DFT results

Ga$_{4}$Al$_{2}$Sb$_{5}$As (space group No. 21) was studied in PET-MAD-S 1.6 (machine-learned potential), where its formation energy from the elements equals 0.08 eV per atom.
Within r2SCAN, TaRhAgCu (space group No. 216) is found to have a formation energy from the elements of 0.10 eV per atom.
Mg$_{5}$ZnTe$_{6}$ (space group No. 162) was studied in PBEsol, where its formation energy from the elements equals -0.71 eV per atom.
Fe$_{3}$InSn$_{2}$ (space group No. 191) was studied in optPBE-vdW (remark: not the ground state), where its formation energy from the elements equals 0.04 eV per atom.
SrAgZn (space group P4/nmm) was studied in PET-MAD-S 1.6 (machine-learned potential), where its formation energy from the elements equals -0.25 eV per atom.
Within r2SCAN, In$_{4}$Cu$_{4}$BiSb$_{3}$ (space group No. 215) is found to have a formation energy from the elements of 0.04 eV per atom.
Within PBEsol, Sn$_{5}$HgSe$_{6}$ (space group No. 12) is found to have a formation energy from the elements of -0.38 eV per atom.
Within r2SCAN, Zr6GaSi (space group P-6m2) is found to have a formation energy from the elements of -0.36 eV per atom.
Na$_{2}$HgSiS$_{3}$Te (space group No. 8) was studied in MACE-MPA-0 (machine-learned potential), where its formation energy from the elements equals -0.66 eV per atom.
Zr$_{3}$ScCd$_{4}$ (space group No. 107) was studied in PBEsol, where its formation energy from the elements equals -0.17 eV per atom.
Within r²SCAN+D3(BJ), Ba2CdSbO6 (space group Fm-3m) is found to have a formation energy from the elements of -2.15 eV per atom.
PbFCl-type LaSeF (space group No. 129) was studied in SOGGA, where its formation energy from the elements equals -2.98 eV per atom.
Within MS-B86bl, MoTaW$_{4}$ (space group No. 65) is found to have a formation energy from the elements of -0.06 eV per atom.
Zr$_{4}$Ag (space group No. 139) was studied in MACE-MPA-0 (machine-learned potential), where its formation energy from the elements equals -0.04 eV per atom.
Within LDA, Ba$_{2}$CaO$_{3}$ (space group No. 71) is found to have a formation energy from the elements of -2.87 eV per atom.
Within r2SCAN, MgZr$_{3}$N (space group No. 47) is found to have a formation energy from the elements of -0.80 eV per atom.
Rb$_{2}$AuI (space group No. 123) was studied in WC, where its formation energy from the elements equals -0.87 eV per atom.
Within LAK, Pb$_{4}$Se$_{2}$STe (space group No. 65) is found to have a formation energy from the elements of -0.66 eV per atom.
Ti$_{5}$HfN$_{6}$ (space group No. 164) was studied in LDA (remark: doubtful: it includes the strain energy of another functional's geometry), where its formation energy from the elements equals -2.16 eV per atom.
Within r²SCAN-L, Nb$_{3}$Ni$_{2}$ (space group No. 139) is found to have a formation energy from the elements of -0.11 eV per atom.
Within r2SCAN, BaCu2Ga2 (space group I4/mmm) is found to have a formation energy from the elements of -0.22 eV per atom.
Within r²SCAN+SOC, La$_{2}$Au (space group No. 71) is found to have a formation energy from the elements of -0.51 eV per atom.
Pt2TeSSe2 (space group C2/m, monoclinic) was studied in r²SCAN+D3(BJ), where its formation energy from the elements equals -0.42 eV per atom.
Within RPA@r²SCAN, AlSnS$_{2}$ (space group No. 166) is found to have a formation energy from the elements of -0.97 eV per atom.
SrCaTiPtO$_{6}$ (space group No. 82) was studied in r2SCAN, where its formation energy from the elements equals -2.58 eV per atom.
Within PBEsol, ScLaInSn (space group No. 216) is found to have a formation energy from the elements of -0.54 eV per atom.
Within r²SCAN+rVV10, Ca$_{2}$O$_{2}$Br$_{2}$Cl (space group No. 8) is found to have a formation energy from the elements of -2.04 eV per atom.
MgTi2C (space group P63/mmc) was studied in PBEsol, where its formation energy from the elements equals -0.51 eV per atom.
Within HSE06, HfTiW6 (space group Cmmm) is found to have a formation energy from the elements of 0.10 eV per atom.
Within HSE06, Ni2Ge (space group P-62m) (remark: doubtful: it includes the strain energy of another functional's geometry) is found to have a formation energy from the elements of -0.35 eV per atom. As measured, Ni2Ge (Pnma) has a formation enthalpy of -26.3 kcal/mol, or -0.38 eV/atom (298 K).
Within PBEsol, YPd$_{6}$Al (space group No. 123) is found to have a formation energy from the elements of -0.74 eV per atom.
Within r2SCAN, α-NaAlO2 (space group R-3m) is found to have a formation energy from the elements of -2.85 eV per atom. As measured, NaAlO2 (Pna21) has a formation enthalpy of -273 kcal/mol, or -2.96 eV/atom (298 K).